Compound & Symmetry & Case & Theory & Lattice parameter along the a axis [angstrom] & Unit cell dimension c [angstrom] & Doped-site bond distance d_avg, averaged over the 11 nearest neighbours [angstrom] & Lattice volume change on a per-atom basis [%] \\
\hline
Sn3Ti5 & P63/mcm & Be-on-Sn substitution (Be_Sn), 1 of 12 replaced & r2SCAN & 7.984 & 5.413 & 2.767 & -1.792 \\